Simulation summary

GFN1-xTB (tight binding) run on HfPt4Se9Te [P3m1] (remark: doubtful: it relaxed to a cell whose proportions differ from the given one's by over 8%) finished: volume = 20 Å³/atom
GGA-PBEsol run on Ba2CuSe3 [Immm] finished: bulk elastic modulus = 44 GPa
vdW-DF-cx run on BiRb2SbO4 [C2], -3% uniaxial deformation along [100] (remark: doubtful: it relaxed to a cell whose proportions differ from the given one's by over 8%) finished: ΔE vs. the undeformed cell = 2.472 meV/atom, longitudinal stress in uniaxial tension (+) or compression (−) = -1.326 GPa
N12-SX run on Al4N3P [P-43m], +1.5% equibiaxial strain in (001) finished: calculated minimum vertical band gap = 0.602 eV
LDA run on Tl3Pd2 [P-3m1] finished: lowest optical-branch frequency at the BZ center (negative for an imaginary mode) = 64.03 cm⁻¹
MACE-MPA-0 (machine-learned potential) run on Al3PtTa2 [R-3m] finished: single-crystal elastic constant C44 = 96.50 GPa, Voigt-Reuss-Hill Poisson ratio ν_VRH = 0.293, longitudinal sound velocity vl (polycrystalline) = 5.477 km/s, shear sound speed (polycrystalline) = 2.962 km/s, elastic-constant Debye temperature TD = 395.0 K
r²SCAN run on ordered Cs0.5K0.5Br [Fm-3m], keeping the RbKBr2 lattice finished: lowest optical-branch frequency at the BZ center (negative for an imaginary mode) = 85.40 cm⁻¹, orientationally averaged electronic relative permittivity εr,∞ = 2.937, n∞ (orientational average) = 1.714, birefringence Δn (ne − no) = 0.000
mBEEF run on ZnCd5TeS3Se2 [Cm] (remark: doubtful: it includes the strain energy of another functional's geometry) finished: E_mix (ref. Cd5ZnS4Se2 and Cd5ZnTe4Se2, both Cm) = 24.64 meV/atom
GGA-PBEsol run on RbTcF6 [Fm-3m], +3% biaxial strain in the (110) plane, other dimensions held finished: ΔE vs. the undeformed cell = 3.583 meV/atom, average in-plane stress (tensile positive) = 0.651 GPa
GGA-PBEsol run on VAu3Se4 [P-43m], +0.75% equibiaxial strain in (110) finished: lowest optical-branch frequency at the BZ center (negative for an imaginary mode) = 32.21 cm⁻¹
GGA-PBEsol run on VTi2Si2Ge [Cmmm] finished: elastic-constant Debye temperature TD = 427.8 K
Stillinger-Weber (force field) run on Hg2Zn3CdS5Se [Cm], +3.6% equibiaxial strain in (001) finished: ΔE vs. the undeformed cell = 21.76 meV/atom, average in-plane stress (tensile positive) = 4.131 GPa